DFT results

Within r2SCAN, the (010) surface of Y2IrSi (Amm2) (8.3 Å film) is found to have a WF of 3.5 eV.
Within r2SCAN, a (110) film of Ba3Ga2 (about 12 Å thick, with Eu for the outermost Ba) is found to have a density of states N(E) averaged over approximately EF ± 0.2 eV of 0.734 states/eV per atom, a spin polarization P close to the Fermi level of 20.82 % and a largest atomic spin magnetic moment of 7.080 μ_B.